Computed values

m-HfO$_2$, Rh$_{Hf}$ defect, charge +2, spin 3/2, about C1 symmetry, nucleus: O with 1 Rh at 1.90 Å and 2 Hf at 2.13 Å, 1.9 Å from the atom with the most spin by r2SCAN on HSE06 geometries (remark: a lower, rearranged state exists; in a test radical the isotropic part was over 25% off the all-electron value) => isotropic ¹⁷O HFCC -6.22 MHz, anisotropic ¹⁷O hyperfine coupling constant b (A∥ = a + 2b) -7.46 MHz